Calculated properties

According to N12, a neutral S-on-Bi antisite in MnBiS2Cl (space group Pnma) (40-atom cell) (remark: not the ground state) has a net magnetic moment of the simulation cell (spin only) of 37 μ_B and a max. atomic spin moment m_s of 4.316 μ_B.
According to vdW-DF-C09, a neutral F vacancy in PbB2O3F2 (space group P31m) (24-atom cell) has a net magnetic moment of the simulation cell (spin only) of 1 μ_B and a max. atomic spin moment m_s of 0.153 μ_B.
According to LDA, Ta substituting for Cu (site 2 of 2) in Cu2ZnGeTe4 (space group I-4) (1 in 8) (remark: doubtful) has a net magnetic moment of the simulation cell (spin only) of 0.210 μ_B and a max. atomic spin moment m_s of 0.033 μ_B.
According to PBEsol, a neutral H interstitial in BaMgAsH (space group P4/nmm) (32-atom cell) has a net magnetic moment of the simulation cell (spin only) of 0.926 μ_B and a max. atomic spin moment m_s of 0.167 μ_B.
According to r²SCAN+rVV10, a N substitutional on O (site 3 of 6) in Sc2ZnVO6 (space group P1) (1 in 18) has a net magnetic moment of the simulation cell (spin only) of 2 μ_B and a max. atomic spin moment m_s of 0.786 μ_B.
According to mBEEF, Cl substituting for Se (site 2 of 4) in KAsSe2 (space group Cc) (1 in 16) has a net magnetic moment of the simulation cell (spin only) of 1.003 μ_B and a max. atomic spin moment m_s of 0.243 μ_B.
According to r2SCAN, a N substitutional on O (site 4 of 4) in RbSO4F (space group P-1) (1 in 16) has a net magnetic moment of the simulation cell (spin only) of 1 μ_B and a max. atomic spin moment m_s of 0.499 μ_B.
According to r²SCAN+rVV10, a Rh substitutional on Hf in monoclinic hafnium(IV) oxide (space group P21/c) (1 in 8) has a net magnetic moment of the simulation cell (spin only) of 1 μ_B and a max. atomic spin moment m_s of 0.502 μ_B.
According to LDA, a Sb substitutional on Cd (next to 4 Se) in Cd3Se2Te (space group P31m) (1 in 18) (remark: doubtful: the moment doesn't fit the electron count, so bands are partly filled on this k-mesh) has a net magnetic moment of the simulation cell (spin only) of 0.750 μ_B and a max. atomic spin moment m_s of 0.193 μ_B.
At the r²SCAN+rVV10 level, a Br substitutional on S (site 1 of 3) in germanium disulphide (space group Fdd2) (1 in 24) shows a net magnetic moment of the simulation cell (spin only) of 1 μ_B and a max. atomic spin moment m_s of 0.220 μ_B.
At the r²SCAN+rVV10 level, a neutral Se vacancy (site 2 of 2) in Mo4SSe2Te5 (space group P3m1) (36-atom cell) (remark: doubtful) shows a net magnetic moment of the simulation cell (spin only) of 0.125 μ_B and a max. atomic spin moment m_s of 0.034 μ_B.
At the r2SCAN level, a neutral Pt vacancy (site 2 of 2) in TiSnPt2S8 (space group P3m1) (36-atom cell) shows a net magnetic moment of the simulation cell (spin only) of 2.001 μ_B and a max. atomic spin moment m_s of 0.442 μ_B.
At the HSE06 level, a neutral Zn vacancy (site 2 of 2) in BeZn3S2Se2 (space group Cmm2) (32-atom cell) (remark: doubtful) shows a net magnetic moment of the simulation cell (spin only) of 0.250 μ_B and a max. atomic spin moment m_s of 0.028 μ_B.
At the HSE12s level, a neutral Fe vacancy in Cr2FeGaN (space group P4/mmm) (30-atom cell) shows a net magnetic moment of the simulation cell (spin only) of 54.84 μ_B and a max. atomic spin moment m_s of 3.190 μ_B.
According to SCAN, Nb substituting for W (next to 6 Te) in W2Mo2S3Te5 (space group P3m1) (25% Nb) (remark: doubtful: the moment doesn't fit the electron count, so bands are partly filled on this k-mesh) has a net magnetic moment of the simulation cell (spin only) of 0.732 μ_B and a max. atomic spin moment m_s of 0.433 μ_B.
According to TM, a Ru substitutional on vanadium in lanthanum orthovanadate (space group P21/c) (1 in 4) has a net magnetic moment of the simulation cell (spin only) of 1 μ_B and a max. atomic spin moment m_s of 0.623 μ_B.
According to HSE06, V substituting for Zr in Zr2PtGa2 (space group P4/mbm) (1 in 12) (remark: doubtful) has a net magnetic moment of the simulation cell (spin only) of 1.454 μ_B.
At the r2SCAN level, a Sb substitutional on S in ordered BeS0.5Se0.5 (space group I-42d) (1 in 8) (remark: doubtful) shows a net magnetic moment of the simulation cell (spin only) of 0.329 μ_B and a max. atomic spin moment m_s of 0.095 μ_B.
At the SCAN level, an Y substitutional on Ba (8-fold site) in Ba2Sc2O5 (space group P4/mmm) (1 in 8) (remark: doubtful) shows a net magnetic moment of the simulation cell (spin only) of 0.185 μ_B and a max. atomic spin moment m_s of 0.008 μ_B.
At the r2SCAN level, a neutral Sr vacancy (site 3 of 3) in Sr3CaFe4O12 (space group Amm2) (40-atom cell) (remark: doubtful) shows a net magnetic moment of the simulation cell (spin only) of 30.58 μ_B.
At the rVV10 level, a Sb substitutional on Se (site 3 of 3) in ZrSn2Se6 (space group P-3m1) (1 in 24) (remark: doubtful) shows a net magnetic moment of the simulation cell (spin only) of 0.329 μ_B and a max. atomic spin moment m_s of 0.084 μ_B.
According to r2SCAN, a Co substitutional on Nb in rhombohedral potassium metaniobate (space group R3m) (1 in 7) has a net magnetic moment of the simulation cell (spin only) of 4 μ_B and a max. atomic spin moment m_s of 2.529 μ_B.
At the PBEsol level, neutral interstitial Po in zinc-blende beryllium polonide (32-atom cell) (remark: doubtful: the moment doesn't fit the electron count, so bands are partly filled on this k-mesh) shows a net magnetic moment of the simulation cell (spin only) of 0.963 μ_B and a max. atomic spin moment m_s of 0.142 μ_B.
At the optPBE-vdW level, a Nb substitutional on Cr in cobaltous chromate (space group C2/c) (1 in 6) shows a net magnetic moment of the simulation cell (spin only) of 17 μ_B and a max. atomic spin moment m_s of 2.499 μ_B.